Computed values

[r2SCAN meta-GGA] (10-10) Y6GaSb2 surface in P-62m, hexagonal, 14.1 Å thick film: γ_surf = 0.86 J/m^2
[SCAN] (100) Zn2TaN3 surface in Cmc2_1, orthorhombic, 14.6 Å thick film (remark: doubtful: it includes the strain energy of another functional's geometry): γ_surf = 1.13 J/m^2
[HSE06 hybrid DFT] (100) WPtCu surface in P4/nmm, tetragonal, 4.1 Å thick film (remark: doubtful: it includes the strain energy of another functional's geometry): γ_surf = 2.46 J/m^2
[r2SCAN meta-GGA] RbSbS2 in P-1, (010) surface, 9.2 Å film: γ_surf = 0.27 J/m^2